Simulation summary

We ran r2SCAN on 3C-SiC (F-43m) with P on 6.25% of the Si sites (3.0×10²¹ cm⁻³) (periodic array of neutral dopants, at the undoped r2SCAN lattice) (remark: not checked against measurements) and found that its spin-orbit correction to the Fermi energy measured from the conduction band minimum of the undoped host with rigid bands at the same electron density is 0.000 eV.